{"formula": "Ni2PtTe6", "sg": "R-3, #148", "xc": "DFT-PBEsol", "bulk modulus B [GPa]": 65}
{"formula": "MgYCuZn", "sg": "F-43m, #216", "xc": "DFT-HSE06", "bulk modulus B [GPa]": 64}